Computed values

r2SCAN+U predicts that KNpCl₅ (potassium neptunium chloride) (C2/c, monoclinic) has a nearest neighbours (Np–Cl) of 2.55 Å and a nearest neighbours (K–Cl) of 3.14 Å.

r2SCAN+rVV10 gives NaNpH2Cl8 (P-1) a nearest neighbours (H–Cl) of 1.29 Å, a nearest neighbours (Np–Cl) of 2.49 Å and a nearest neighbours (Na–Cl) of 2.78 Å.

r2SCAN+rVV10 gives CsCmS₂ (R3̄m, rhombohedral) a nearest neighbours (Cm–S) of 2.82 Å and a nearest neighbours (Cs–S) of 3.48 Å.

r2SCAN+rVV10 predicts that C₆H₈Cl₂N₄ (C2/c, monoclinic) has a nearest neighbours (H–N) of 1.05 Å, a nearest neighbours (C–H) of 1.08 Å, a nearest neighbours (C–C) of 1.40 Å and a nearest neighbours (H–Cl) of 1.98 Å.

r²SCAN predicts that Mn₂TiSb (manganese titanium antimonide) (Fm3̄m, cubic) has a nearest neighbours (Mn–Sb) of 2.75 Å and a nearest neighbours (Mn–Ti) of 2.75 Å.

r²SCAN predicts that the Zr-Ni-Au compound Zr₂NiAu (Amm2, orthorhombic) has a nearest neighbours (Zr–Ni) of 2.70 Å and a nearest neighbours (Ni–Au) of 2.73 Å.

r²SCAN predicts that the Y-Ti-Pt compound YTi₂Pt₉ (P4/mmm, tetragonal) has a nearest neighbours (Ti–Pt) of 2.71 Å, a nearest neighbours (Pt–Pt) of 2.75 Å and a nearest neighbours (Y–Pt) of 2.82 Å.

r²SCAN gives the La-Y-Cu-Ga compound La₂YCu₂Ga₂ (R3̄m, rhombohedral) a nearest neighbours (Cu–Ga) of 2.53 Å, a nearest neighbours (Y–Cu) of 3.03 Å and a nearest neighbours (La–Ga) of 3.11 Å.

r2SCAN+rVV10 predicts that Cs₂OHI (P2₁/m, monoclinic) has a nearest neighbours (O–H) of 0.97 Å, a nearest neighbours (Cs–O) of 2.83 Å and a nearest neighbours (H–I) of 3.44 Å.

r2SCAN+U gives Ba3MnSn2O9 (P-3m1) a nearest neighbours (Mn–O) of 1.95 Å, a nearest neighbours (Sn–O) of 2.05 Å and a nearest neighbours (Ba–O) of 2.84 Å.

r²SCAN gives K₃LiZn₂F₉ (potassium lithium zinc fluoride) (P3̄m1, trigonal) a nearest neighbours (Zn–F) of 1.94 Å, a nearest neighbours (Li–F) of 2.04 Å and a nearest neighbours (K–F) of 2.79 Å.

r2SCAN+U predicts that AlCoCu₂Sr₂O₇ (Ima2, orthorhombic) has a nearest neighbours (Al–O) of 1.82 Å, a nearest neighbours (Co–O) of 1.83 Å, a nearest neighbours (Cu–O) of 1.96 Å and a nearest neighbours (Sr–O) of 2.42 Å.

r²SCAN predicts that CaScIrO₆ (calcium scandium iridium oxide) (P3̄1c, trigonal) has a nearest neighbours (Ir–O) of 1.90 Å, a nearest neighbours (Sc–O) of 2.09 Å and a nearest neighbours (Ca–O) of 2.36 Å.

r²SCAN predicts that the Nb-Co-Ga-Bi compound Nb₂Co₂GaBi (I4̄2d, tetragonal) has a nearest neighbours (Nb–Co) of 2.44 Å, a nearest neighbours (Co–Ga) of 2.50 Å and a nearest neighbours (Co–Bi) of 2.59 Å.

r²SCAN gives the La-Ru-Ir compound La₅RuIr₂ (Cm, monoclinic) a nearest neighbours (La–Ru) of 2.46 Å and a nearest neighbours (La–Ir) of 2.79 Å.

r²SCAN predicts that RhPt2Cu (R-3m) has a nearest neighbours (Pt–Cu) of 2.64 Å and a nearest neighbours (Rh–Rh) of 2.72 Å.

r²SCAN gives Eu₄CmO(BO₃)₃ (Cm, monoclinic) a nearest neighbours (B–O) of 1.38 Å, a nearest neighbours (Cm–O) of 2.31 Å and a nearest neighbours (Eu–O) of 2.44 Å.

r²SCAN predicts that HfTl₂Si₂O₇ (P2₁/m, monoclinic) has a nearest neighbours (Si–O) of 1.62 Å, a nearest neighbours (Hf–O) of 2.05 Å and a nearest neighbours (Tl–O) of 2.85 Å.

r²SCAN predicts that CaPb₂IrO₆ (calcium lead iridium oxide) (P2₁/c, monoclinic) has a nearest neighbours (Ir–O) of 1.91 Å, a nearest neighbours (Ca–O) of 2.30 Å and a nearest neighbours (Pb–O) of 2.47 Å.

r²SCAN predicts that the Ba-Sr-Ca-Ag compound BaSrCa₂Ag₄ (R3̄m, rhombohedral) has a nearest neighbours (Ca–Ag) of 3.23 Å, a nearest neighbours (Sr–Ag) of 3.24 Å and a nearest neighbours (Ba–Ag) of 3.37 Å.

r²SCAN predicts that La₂MgPt₄Sb₃ (lanthanum magnesium platinum antimonide) (P4̄m2, tetragonal) has a nearest neighbours (Pt–Sb) of 2.59 Å, a nearest neighbours (Mg–Pt) of 2.66 Å and a nearest neighbours (La–Sb) of 3.41 Å.

r2SCAN+U predicts that Ba₂CrO₄ (barium chromium oxide) (Pnma, orthorhombic) has a nearest neighbours (Cr–O) of 1.75 Å and a nearest neighbours (Ba–O) of 2.59 Å.

r²SCAN predicts that the Pd-Pt-Ga compound Pd₂Pt₃Ga₈ (Cmmm, orthorhombic) has a nearest neighbours (Pd–Ga) of 2.50 Å and a nearest neighbours (Pt–Ga) of 2.60 Å.

r²SCAN gives RhPd12Cu3 (P4/mmm) a nearest neighbours (Pd–Cu) of 2.71 Å, a nearest neighbours (Pd–Pd) of 2.71 Å and a nearest neighbours (Rh–Pd) of 2.73 Å.

r2SCAN+U gives Ba₂MnH₆P₄O₁₆ (P2₁/c, monoclinic) a nearest neighbours (H–O) of 1.00 Å, a nearest neighbours (P–O) of 1.51 Å, a nearest neighbours (Mn–O) of 2.15 Å and a nearest neighbours (Ba–O) of 2.67 Å.

r²SCAN gives Hf₄AlP (hafnium aluminum phosphide) (I422, tetragonal) a nearest neighbours (Al–P) of 2.59 Å and a nearest neighbours (Hf–Al) of 2.81 Å.

r2SCAN+rVV10 gives Ag₂MnGaSe₄ (silver manganese gallium selenide) (I4̄, tetragonal) a nearest neighbours (Ga–Se) of 2.41 Å, a nearest neighbours (Mn–Se) of 2.46 Å and a nearest neighbours (Ag–Se) of 2.60 Å.

r2SCAN+rVV10 predicts that the Sr-Ca-Pt compound Sr₂CaPt (Cmcm, orthorhombic) has a nearest neighbours (Ca–Pt) of 2.88 Å and a nearest neighbours (Sr–Pt) of 3.18 Å.

r²SCAN predicts that Fe4Pd15Ag (P4/mmm) has a nearest neighbours (Fe–Pd) of 2.66 Å, a nearest neighbours (Pd–Pd) of 2.71 Å and a nearest neighbours (Pd–Ag) of 2.75 Å.

r²SCAN gives Sc₅As₂S (Pnma, orthorhombic) a nearest neighbours (Sc–S) of 2.47 Å and a nearest neighbours (Sc–As) of 2.77 Å.

r²SCAN predicts that BaInAmO4 (P21/c) has a nearest neighbours (In–O) of 2.11 Å, a nearest neighbours (Am–O) of 2.24 Å and a nearest neighbours (Ba–O) of 2.66 Å.

r2SCAN+rVV10 predicts that C24H32CuN4O6 (P-1) has a nearest neighbours (H–O) of 0.98 Å, a nearest neighbours (N–H) of 1.04 Å, a nearest neighbours (H–C) of 1.08 Å, a nearest neighbours (C–O) of 1.25 Å, a nearest neighbours (N–C) of 1.32 Å and a nearest neighbours (N–Cu) of 1.96 Å.